First-principles data

Calculations on an O atom (bonded to 3 In and 1 Zn; 2.64 Å from the defect) at an O vacancy holding one H (charge +1; as H on metal; the missing O was bonded to 3 In and 1 Zn; nearest metals In at 1.8 Å, In at 2.0 Å, Zn at 2.2 Å, In at 2.4 Å and In at 3.4 Å) in amorphous In-Zn oxide (In:Zn = 5:1) with DFT (r2SCAN) (remark: not checked against measurements; a learned potential made the glass; includes a lasting rearrangement of the glass; without the cell's charged background, about 0.2 eV higher per unit of positive charge; with the core hole its sign may differ) yield an initial-state O 1s binding-energy shift (relative to its element's mean in the defect-free film) of 0.21 eV and an initial-state O 1s binding-energy shift (relative to the same atom without the defect) of 0.11 eV. With hybrid DFT (HSE06), we obtain for F replacing O neighboring the H interstitial in ordered Hf0.5Zr0.5O2 (Pc, no. 7) (O position, neighbour shell 1 Hf + 2 Zr averaging 2.11 Å, spin moment 1 μB at q = -1, 0 μB at q = -2) (remark: one charge is never the lowest (negative U); one vibration describes it poorly; the host also self-traps holes; such values missed their lab check) an emission width at 0 K (hole capture at charge -2) of 0.43 eV. With hybrid DFT (HSE06), we obtain for a substitutional C dopant neighboring a substitutional S dopant in diamond-cubic Ge (Fd-3m, no. 227) (at the measured lattice, charge +1, C3v symmetry, local vibrational mode: the 2nd highest of 2) a harmonic wavenumber (64-site cell, one k-point) of 332 cm-1. Calculations on the recoil ejection of SiBr from the surface of initially bare Si(100), with buckled dimers (p(2×2)), then modified (added HBr: 3.4 per nm²) (kick along the outward normal to the group SiBr as a whole, which has 3 Si-Si bonds to the surface and whose Si lies 2.07 Å below the highest atom, 1.18 nm² cell at 0 K, one trajectory after a recoil of 19.03 eV) with r²SCAN molecular dynamics yield a rise of the SiBr (at 72.39 fs) of 3.53 Å, a rise of the SiBr (at 84.35 fs) of 4.02 Å, a rise of the SiBr (at 96.89 fs) of 4.51 Å, a rise of the SiBr (at 109.94 fs) of 5.01 Å and a rise of the SiBr (at 123.14 fs) of 5.51 Å. With DFT (r2SCAN), we obtain for P replacing S in zincblende ZnS (F-43m, no. 216) (charge +3, C1 symmetry, local vibrational mode: the highest of 4 found about its light atoms, mainly a stretch of S-P) (remark: the defect has a further local mode, which wasn't calculated; the cell may be too small) an isotope shift of the harmonic wavenumber (³⁴S in place of ³²S at an S 2.17 Å from the defect's P) of -4.0 cm-1. Calculations on the reaction Si2Cl6* → SiCl2SiCl3* + Cl* on Si-terminated TaSi2(10-12) precovered with 6.5 CH3 per nm² (1.53 nm² cell) with harmonic transition-state theory on rev-vdW-DF2 (remark: this method missed its lab check on clean surfaces' barriers; the surface itself rearranges; the barrier may be too low, as DFT didn't follow the whole path; may be too fast, as any rise to the separated fragments isn't counted) yield a log10 of the forward rate constant in s⁻¹ (200 °C) of 6.4, a log10 of the forward rate constant in s⁻¹ (300 °C) of 7.6, a log10 of the forward rate constant in s⁻¹ (400 °C) of 8.5 and a log10 of the reaction probability per collision from the gas (300 °C, if the layer doesn't block it) of -5.6. With PBEsol ΔSCF on r²SCAN+rVV10 geometries, we obtain for a Cl atom (in Cl4Ta; bonded to Ta; one of 2 alike) of the adsorbed product of the step O-H* + TaCl5 → O-TaCl4* + HCl on OH-terminated m-HfO2(001) (7.6 bridging OH nm⁻²) (surface coverage 0.95 nm⁻²) (remark: not checked against measurements; the product may have lower forms) a core-level Cl 2p3/2 binding-energy shift (relative to Cl bonded to Ta in gaseous TaCl5, a mean over 5 such atoms) of -2.16 eV. Calculations on one Ne guest atom on free-standing monolayer h-BN containing a four-atom pore (one N site and its three neighbours) whose 6 rim atoms each bear one H (at the saddle point for passage through the sheet) with r²SCAN+rVV10 yield a widening of the opening (mean in-plane move of the nearest N atoms away from the guest) of 0.03 Å. Calculations on an O atom (bonded to 4 Zn; 3.09 Å from the defect) at interstitial H (charge -1; as H on metal; nearest metals Zn at 1.6 Å, Zn at 1.7 Å, Zn at 2.9 Å, Zn at 3.2 Å and Zn at 3.2 Å) in amorphous ternary oxide containing indium and zinc in a mole ratio of 1 to 5 with LAK on r²SCAN geometries (remark: such values missed their lab check; a learned potential made the glass; usually not the lowest form at this charge; includes a lasting rearrangement of the glass) yield a quadrupole coupling C_Q of ¹⁷O of 2.68 MHz. With DFT (LDA), we obtain for NaCl-type CaO with 1 Ba substituted for Ca per 16 formula units (fully relaxed) (remark: not checked against measurements) an energy relative to 0.937 rock-salt CaO + 0.063 rock-salt BaO of 73.1 meV per formula unit. Calculations on Hf at the Σ9 (221)[1-10] symmetric tilt grain boundary in fcc Cu (one solute atom per 0.77 nm²) with DFT (r2SCAN) (remark: only its sign was checked against measurements) yield a Rice-Wang change in the work of separation per solute atom (negative if embrittling) (solute at its most stable site on either fracture surface) of 0.22 eV and a change in the work of separation per area (solute at its most stable site on either fracture surface) of 0.05 J/m². Calculations on an N atom (in Cl3H3N2W; bonded to H, N and W) of the adsorbed product of the step N-WCl4* + N2H4 → N-WCl3(NHNH2)* + HCl (earlier: WCl5 binds at N-H and loses Cl as HCl) on (0001) face of beta-Si3N4 bearing 6.0 NH2 and 6.0 NH species per square nanometre (surface coverage 0.67 nm⁻²) with r²SCAN on r²SCAN+rVV10 geometries (remark: the product may have lower forms) yield a Bader charge of N (ground state) of -0.88 e, a Bader charge of N (with the core hole, counting its charge) of -0.92 e and an adsorbate's gain of Bader electrons with the core hole (which overstates the charge transfer) of 0.24. Calculations on the initial complex of ReF6 with AlCl3 on the gas-phase ligand-exchange pathway to ReClF5 + AlCl2F (doublet spin state) with ωB97X-D3(BJ) yield a Re-F distance (bond that the reaction breaks) of 1.94 Å, a Re-F Mayer bond order (bond that the reaction breaks) of 0.65, a Al-Cl distance (bond that the reaction breaks) of 2.10 Å, a Al-Cl Mayer bond order (bond that the reaction breaks) of 1.17, a Re-Cl distance (bond that the reaction forms) of 4.05 Å and a Re-Cl Mayer bond order (bond that the reaction forms) of 0.03. Calculations on O replacing N neighboring the H interstitial in wurtzite AlN (net magnetization 0 μB (q = +2), 1 μB (q = +1), metastable geometry for q = +2) with DD-r²SCAN (remark: one charge is never the lowest (negative U); the pair isn't bound at some charges; one vibration describes it poorly; from an extrapolated curve; such values missed their lab check) yield a Huang Rhys factor (charge +1, from the geometry of charge +2) of 40. With r²SCAN-D4//ωB97X-D3(BJ), we obtain for the product complex of the gas-phase abstraction Ti(CH3CH(CH3)O)4 + OH → Ti(CH3CH(CH3)O)3(CH3C(CH3)O) + H2O (doublet) (remark: not checked against measurements) an enthalpy at 298 K relative to the separated reactants of -160.4 kJ/mol. Calculations on the aqueous cleavage of the Ge-O bond of Ge(GeH3)3-OGeH3 (a cluster model of germanium's native oxide) by HF with H3O⁺ (3 extra explicit H2O, [preassociated etchant] = 1 M, associative mechanism) with ωB97M-V/C-PCM//B3LYP-D4 (remark: this method missed its lab check; a structure keeps a stray imaginary mode) yield a Gibbs energy of the reactant complex relative to the separated reactants (25 °C) of 27.5 kJ/mol. With RPBE on r²SCAN+rVV10 geometries, we obtain for a ferroelectric Pca2_1 Hf0.5Zr0.5O2(001) film sandwiched between Ti-terminated TiN(111) electrodes under short-circuit conditions (8 cation planes thick, ordered alloy, rock-salt TiN strained to the film, abrupt single-domain model, polarization relative to cubic fluorite, Nb in place of the metal of the electrode's first plane at the top interface, polarized toward the top interface) (remark: not checked against measurements; the reference film became distorted at an interface) a shift of the top interface's electron barrier from the unmodified interface's of 1.34 eV. Calculations on Li on Zn's site in zinc-blende ZnSe (F-43m) (in its lowest form at each charge) with DFT (r2SCAN) (remark: not checked against measurements) yield a relaxation volume (charge -1, Fermi level at the valence band top) of -1.1 Å³, a relaxation volume (charge -1, Fermi level at the conduction band bottom) of -11.6 Å³, a slope of the formation energy with tensile biaxial strain in the (001) plane (charge -1, Fermi level at the valence band top) of 4 meV/% and a slope of the formation energy with tensile strain under uniaxial stress along [110] (charge -1, Fermi level at the valence band top) of 2 meV/%. Calculations on Ge- and Ti-codoped o-ZrO2 (Pca2₁), Ge at 3.12% and Ti at 3.12% of the cation sublattice (zero external stress, random alloy modelled by one Zr30GeTiO64 SQS) with HSE06 on r²SCAN+rVV10 geometries (remark: not checked against measurements) yield a calculated band gap (counting any defect levels) of 4.70 eV. With TASK, we obtain for oxygen vacancy near the interface of (0001)-oriented GaN with HfO2 (3.3 Å inside the a-HfO2 layer, measured from interface 1 with the Ga-face (0001) of GaN, site bonded to 4 Hf atoms) (remark: one site in one model; one charge is only metastable; the defect moves or rebonds away from this site; a lower structure may be missing; the same calculation in HSE06 missed its lab check) a transition level above valence band of GaN (+2/+1) of 5.75 eV. With DFT (r2SCAN), we obtain for an O atom (bonded to 1 In and 2 Ga at 1.82 to 2.12 Å) in amorphous ternary oxide containing indium and gallium in a mole ratio of 1 to 2 (pristine structure from quench run 3) (remark: such values missed their lab check; a learned potential made the glass) a quadrupole coupling C_Q of ¹⁷O of 4.01 MHz and a field-gradient asymmetry η of 0.67. Calculations on a substitutional Ir dopant in C (Fd-3m, no. 227) (spin state with total moment 0 μB for defect charge +1 and 1 μB for defect charge 0) with HISS (remark: such values missed their lab check) yield an emission width at 0 K (electron capture at charge +1) of 0.21 eV and an emission width at 0 K (hole capture at charge 0) of 0.24 eV. Calculations on an O atom (bonded to 1 In, 1 Ga and 2 Zn at 1.87 to 2.19 Å) in amorphous In-Ga-Zn oxide (In:Ga:Zn = 2:3:1) (defect-free, quenched sample 3) with DFT (r2SCAN) (remark: such values missed their lab check; a learned potential made the glass) yield a quadrupole coupling C_Q of ¹⁷O of 2.43 MHz and a field-gradient asymmetry η of 0.43. Calculations on Y replacing Nb in NbSi2 (P6222, no. 180) with DFT (r2SCAN) (remark: not checked against measurements) yield a solution energy (against bulk Y and bulk Nb) of 1.90 eV. Calculations on the reaction O-Sb(OEt)2* + H2O + H2O → O-Sb(OH)(OEt)* + EtOH + H2O (co-reactant's ligand exchange; following O-H* + Sb(OEt)3 → O-Sb(OEt)2* + EtOH; the grafted Sb is bonded to one O of the surface) on α-cristobalite SiO2(101) with 4.9 single Si-OH groups per nm² (surface cell area 1.63 nm²) with r²SCAN+rVV10 yield a length of the new Sb-O bond in the product of 1.96 Å. With LAK on r²SCAN geometries, we obtain for an H atom (of a hydroxyl; nearest O at 0.969 and 2.38 Å; its O has Zn at 1.97 Å (which has 4 O), Zn at 2.02 Å (4 O), Zn at 2.14 Å (4 O)) at interstitial H (charge -1; as a hydroxyl; nearest metals Zn at 2.5 Å, Zn at 2.6 Å, Zn at 2.7 Å, Zn at 2.8 Å and Zn at 2.9 Å) in amorphous ternary oxide containing indium and zinc in a mole ratio of 1 to 2 (remark: such values missed their lab check, which had only other elements; a learned potential made the glass; it may ionize in a larger cell; metals trap two of the electrons, and in HSE06 such forms are almost never as stable as charge +1; includes a lasting rearrangement of the glass) a quadrupole coupling C_Q of ²H of 0.290 MHz and a field-gradient asymmetry η of 0.04. Calculations on a Ga atom (neighbours O at 1.82, 1.88 and 1.92 Å; H at 1.62 Å; nearest metal Ga at 3.09 Å; 1.62 Å from the defect) at an O vacancy holding two H (charge +2; as one H on metal and a hydroxyl; the missing O was bonded to 2 In and 1 Ga; nearest metals Ga at 1.7 Å, In at 2.3 Å, In at 2.9 Å, In at 3.3 Å and Zn at 3.4 Å) in amorphous In-Ga-Zn-O (In:Ga:Zn = 3:1:1) with LAK ΔSCF on r²SCAN geometries (remark: not checked against measurements; a learned potential made the glass; includes a lasting rearrangement of the glass; without the cell's charged background, about 0.2 eV higher per unit of positive charge) yield a core-level Ga 2p binding-energy shift (relative to its element's mean in the defect-free film) of 0.68 eV. With DFT (r2SCAN), we obtain for a Ga atom (bonded to 4 O; to 5 O without the defect; 3.77 Å from the defect) at an O vacancy with one H 2.7 Å away (charge -1; as H on metal; the missing O was bonded to 1 In and 3 Zn; the metals nearest to the vacant site are In at 1.4 Å, Zn at 2.2 Å, Zn at 2.4 Å, Zn at 3.0 Å and In at 3.2 Å) in am-InGaZnO4 (remark: such values missed their lab check; a learned potential made the glass; metals trap two of the electrons, and in HSE06 such forms are almost never as stable as charge +1; includes a lasting rearrangement of the glass) a quadrupole coupling C_Q of ⁷¹Ga of 27.4 MHz and a field-gradient asymmetry η of 0.22. Calculations on interstitial Si in 3C-SiC (F-43m) (3C polytype, charge +3, spin 1/2, about C3v symmetry, nucleus: Si with 4 C at 1.82 to 1.83 Å and 6 Si at 2.38 to 2.40 Å, part of the defect and with the most spin) with hybrid DFT (HSE06) (remark: the cell is far too small for this state) yield a net spin on the atom (in its Voronoi cell) of 0.032 electrons, a net p spin on the atom (in its PAW sphere) of 0.007 electrons and a net d spin on the atom (in its PAW sphere) of 0.007 electrons. With r²SCAN ΔSCF on r²SCAN+rVV10 geometries, we obtain for a surface Rh atom (bonded to 9 Rh, and to S of the adsorbate; 0.1 Å above the adsorbate-free surface's top heavy atom; one of 2 alike) beside reacted MeSH (split into CH3S (on Rh) and H (on Rh)) on adsorbate-free Rh (111) facet (surface coverage 1.01 nm⁻²) (remark: its lab check passed, but had no case like this; other products may be lower) a core-level Rh 3d5/2 binding energy (from the Fermi level, calibrated to one measured line) of 307.07 eV, a core-level Rh 3d5/2 binding-energy shift (relative to the substrate's own line) of -0.15 eV, an initial-state part of the Rh 3d5/2 shift (relative to the substrate's own line) of -0.32 eV and a final-state (screening) part of the Rh 3d5/2 shift (relative to the substrate's own line) of 0.17 eV. Calculations on an O atom (bonded to 4 Zn; 3.45 Å from the defect) at interstitial H (charge -1; as H on metal; nearest metals Ga at 1.6 Å, Zn at 2.9 Å, Zn at 3.1 Å, Ga at 3.2 Å and Zn at 3.4 Å) in amorphous ternary oxide containing gallium and zinc in a mole ratio of 1 to 2 with DFT (r2SCAN) (remark: such values missed their lab check; a learned potential made the glass; usually not the lowest form at this charge) yield a quadrupole coupling C_Q of ¹⁷O of -1.46 MHz and a field-gradient asymmetry η of 0.69. Calculations on one excess Zr atom in Zr3Al (Pm-3m, no. 221) (in an Al site, the original Al pushed off it) with RPBE + dilute-defect thermodynamics (remark: not checked against measurements; a host atom left its site as it relaxed) yield an effective formation energy at low temperature (stoichiometric crystal) of 4.04 eV.